DFT results

Calculations on N_O near the a-HfO₂/a-In₃GaZn₂O₈ interface (6.4 Å deep in a-In₃GaZn₂O₈, measured from interface 1) with HSE06 hybrid DFT (remark: one site in one model; a metastable level; the glass itself may hold the carrier; this method missed its lab check) yield a thermodynamic transition level ε(0/-1) relative to the valence band maximum of amorphous In₃GaZn₂O₈ of 1.73 eV. Calculations on V_O with added N near the a-Al₂O₃/a-In₃GaZn₂O₈ interface (0.6 Å deep in a-In₃GaZn₂O₈, measured from interface 2) with HSE06 hybrid DFT (remark: one site in one model; a metastable level; the glass itself may hold the carrier; includes a wider rearrangement of the stack; this method missed its lab check) yield a thermodynamic transition level ε(+3/+2) relative to the valence band maximum of amorphous In₃GaZn₂O₈ of 1.54 eV and a thermodynamic transition level ε(+2/+1) relative to the valence band maximum of amorphous In₃GaZn₂O₈ of 1.35 eV.